Calculated properties

FMnO₃Sr₂ (100) surface (space group P4/nmm), 7.6 Å film
functional: r2SCAN+rVV10
remark: not the ground state
E_vac − E_CBM: 3.32 eV

InMg₁₄Sn (space group P4/mmm), neutral N in an interstitial position (Nᵢ), 32-atom cell, from the pure elements
functional: PBEsol
E_f: -1.52 eV